## Al5N3As2 (space group C2)
DFT-r2SCAN results
mean distance from the N site to its 4 nearest neighbours: 1.953 Å

## In3Ga4N6As (space group #8)
DFT-r2SCAN results
mean distance from the N site to its 4 nearest neighbours: 2.076 Å

## In2AlN2As (space group Cm)
DFT-r2SCAN results
mean distance from the N site to its 4 nearest neighbours: 2.106 Å